First-principles data

ZrO$_2$ in the amorphous state, reaction Zr-O + NH3 → Zr-NH2 + H-O of one molecule with one Zr-O bond, in the reaction product formed at one typical 2.05 Å bond, where the attacked Zr had 7 O ligands and the departing O bound 3 Zr at 98° and 140° to that bond / r²SCAN+rVV10 (remark: a learned potential made the glass; other bonds change too; the attacked bond doesn't fully break) / leaving-group distance d(Zr–O_lg) at the attacked Zr 2.21 Å / distance between the attacked Zr and the N of the molecule 2.39 Å / separation between the incoming molecule's N and the transferred H 2.34 Å / O(leaving)–H(transferred) distance 0.99 Å